Computed values

Formula  Case  Method  Remark  Result
amorphous Zr₂Al₂O₇  Agᵢ center, arithmetic mean over sites  HSE06  this method missed its lab check; a learned potential made the glass; only 1 of 6 sites gave a value  vertical CTL (+2 → +3) vs. VBM -0.57 eV; vertical transition level (+2 → +3), depth below the conduction band minimum 6.11 eV
amorphous AlN  Clᵢ center, arithmetic mean over sites  HSE06  this method missed its lab check in oxides; a learned potential made the glass; only 2 of 6 sites gave a value  vertical CTL (0 → +1) vs. VBM -0.34 eV; vertical transition level (0 → +1), depth below the conduction band minimum 4.01 eV
amorphous SiN₁.₃₃₃  Cd_Si center, arithmetic mean over sites  HSE06  this method missed its lab check in oxides; a learned potential made the glass; only 1 of 6 sites gave a value  vertical CTL (-2 → -1) vs. VBM 0.54 eV; vertical transition level (-2 → -1), depth below the conduction band minimum 3.89 eV
amorphous LaAlO₃  Se_Al center, arithmetic mean over sites  HSE06  this method missed its lab check; a learned potential made the glass; only 1 of 6 sites gave a value  vertical CTL (+2 → +3) vs. VBM -0.66 eV; vertical transition level (+2 → +3), depth below the conduction band minimum 6.04 eV
amorphous Si₄N₂O₅  Si_O center, arithmetic mean over sites  HSE06  this method missed its lab check in oxides; a learned potential made the glass; HSE06 spreads holes too much in silica; often inside a band  vertical CTL (+1 → +2) vs. VBM -0.61 eV; vertical transition level (+1 → +2), depth below the conduction band minimum 6.09 eV; vertical CTL (0 → -1) vs. VBM 5.35 eV; vertical transition level (0 → -1), depth below the conduction band minimum 0.13 eV; vertical CTL (-1 → -2) vs. VBM 5.75 eV; vertical transition level (-1 → -2), depth below the conduction band minimum -0.29 eV
amorphous GeO₂  Tiᵢ center, arithmetic mean over sites  HSE06  this method missed its lab check; a learned potential made the glass; only 1 of 6 sites gave a value  vertical CTL (+2 → +1) vs. VBM 4.37 eV; vertical transition level (+2 → +1), depth below the conduction band minimum 0.83 eV; vertical CTL (+1 → +2) vs. VBM 1.78 eV; vertical transition level (+1 → +2), depth below the conduction band minimum 3.41 eV
amorphous Si2N2O  Ag on Si's site, mean over sites  HSE06  this method missed its lab check in oxides; a learned potential made the glass; only 2 of 6 sites gave a value  vertical CTL (0 → -1) vs. VBM 3.45 eV; vertical transition level (0 → -1), depth below the conduction band minimum 1.25 eV
amorphous ZrO2  Co on Zr's site, mean over sites  HSE06  this method missed its lab check; a learned potential made the glass; only 1 of 6 sites gave a value  vertical CTL (0 → +1) vs. VBM -0.23 eV; vertical transition level (0 → +1), depth below the conduction band minimum 5.38 eV